Within r2SCAN+D3(BJ), a neutral Sn vacancy in Sn2Pd3S2 in I213 (28-atom cell, μi = μi(pure element)) (remark: doubtful: the cells may differ in a second way, such as a distortion that only some of them made, so their differences needn't come from the stated change) is found to have a defect formation energy of 1.45 eV.

Within HISS, NiIr2Ge4(110) in C2/m (film thickness 10.1 Å) (remark: doubtful: it includes the strain energy of another functional's geometry) is found to have a surface energy of 1.59 J/m2.

Pd4BaGe4(001) in I4/m (film thickness 9.5 Å) was studied in HSE06 hybrid DFT, where its density of states within about 0.2 eV of the Fermi level equals 0.406 states/eV per atom.

GaAu2Sr(10-10) in P63/mmc (film thickness 11.7 Å) was studied in GGA-PBEsol, where its surface energy equals 1.11 J/m2.